First-principles data

We ran DFT (r2SCAN) on an isolated Sn solute atom in Fe7Al [I4/mmm, no. 139] (remark: it replaces Al; with a chemical potential of -0.83 eV for the replaced atom) and found that its solution energy referenced to the solute's elemental chemical potential is 0.37 eV. When a dilute Zr solute in L12 Cu3Au [Pm-3m] is calculated with DFT (r2SCAN) (remark: it replaces Cu; with a chemical potential of -0.03 eV for the replaced atom), the solution energy referenced to the solute's elemental chemical potential is 0.10 eV.